Computed values

PON (I2_12_12_1, No. 24) by r2SCAN meta-GGA → net magnetic moment 0.0 μB/atom
RhHfF7 (P2_1/c, No. 14) by r2SCAN meta-GGA → net magnetic moment 0.0 μB/atom
Ca5LuGe3 (Imm2) by DFT (PBEsol) → net magnetic moment 0.0 μB/atom
Li2CaZrF8 (I-4m2, No. 119) by HSE06 hybrid DFT → net magnetic moment 0.0 μB/atom